Q: What does r²SCAN give for the 10 non-hydroxyl O atoms (those within 4 Å of the defect) at interstitial H (charge +1; as a hydroxyl; nearest metals Zn at 2.5 Å, Zn at 2.6 Å, Zn at 2.6 Å, Zn at 2.7 Å and Zn at 2.7 Å) in amorphous Ga-Zn-O with Ga:Zn = 1:5 (remark: not checked against measurements; a learned potential made the glass; includes a lasting rearrangement of the glass; without the cell's charged background, about 0.2 eV higher per unit of positive charge)?
A: The mean O 1s binding energy shift in the initial-state approximation, relative to the same atoms without the defect is 0.03 eV.